Computed values

- In-Ga-Zn oxide (amorphous, 2:3:1 metal atomic ratio), In atom (neighbours O at 2.01, 2.06, 2.08, 2.16 and 2.58 Å; nearest metal Zn at 2.79 Å), defect-free quenched configuration #8: HSE06 ΔSCF on r2SCAN geometries (remark: not checked against measurements; a learned potential made the glass) core-level In 3d binding-energy shift (relative to its element's mean in the defect-free film) -0.07 eV
- amorphous HfO2 on amorphous InGa3Zn2O8, In atom (bonded to 4 O at 2.05 to 2.07 Å; 3.0 Å from the defect's centre; 5.4 Å into the amorphous InGa3Zn2O8 from the other interface) at an O vacancy with added 2 H (charge +4; 6.2 Å into the amorphous InGa3Zn2O8 from the interface) in a stack: HSE06 ΔSCF (remark: atoms' shifts narrowly missed their lab check; one small model of the interface; includes a wider rearrangement of the stack; atoms move off their sites; the passivant doesn't stay bonded at the defect) core-level In 3d binding-energy shift (relative to the same atom without the defect) 0.83 eV
- In-Ga-Zn oxide (amorphous, 2:1:2 metal atomic ratio), In atom (with a share of the trapped electrons; neighbours O at 2.15, 2.18, 2.26, 2.28 and 2.41 Å; nearest metal In at 2.98 Å; 2.29 Å from the defect) at an O vacancy holding one H (charge -1; as H on metal; the missing O was bonded to 3 In and 1 Zn; nearest metals In at 1.8 Å, In at 2.2 Å, Zn at 2.2 Å, In at 2.3 Å and Zn at 3.7 Å): LAK ΔSCF on r2SCAN geometries (remark: not checked against measurements; a learned potential made the glass; it may ionize in a larger cell; metals trap two of the electrons, and in HSE06 such forms are almost never as stable as charge +1; without the cell's charged background, about 0.2 eV higher per unit of positive charge) core-level In 3d binding-energy shift (relative to its element's mean in the defect-free film) -0.31 eV
- glassy In<sub>2</sub>O<sub>3</sub>, In atom (neighbours O at 2.13, 2.18, 2.20, 2.25 and 2.29 Å; H at 1.89 Å; nearest metal In at 3.21 Å; 1.89 Å from the defect) at an O vacancy holding one H (charge +1; as H on metal; the missing O was bonded to 4 In; nearest metals In at 2.3 Å, In at 2.4 Å, In at 2.5 Å, In at 2.6 Å and In at 3.5 Å): HSE06 ΔSCF on r2SCAN geometries (remark: not checked against measurements; a learned potential made the glass; without the cell's charged background, about 0.2 eV higher per unit of positive charge) core-level In 3d binding-energy shift (relative to its element's mean in the defect-free film) 0.00 eV